Ba4CaInAl5 (P-6m2, #187), neutral V_{Ba} (14-fold site), 44 atoms/cell | DFT (r2SCAN) | mean outward relaxation of the nearest neighbours around the defect -0.108 Å | greatest distance moved by any host atom 0.520 Å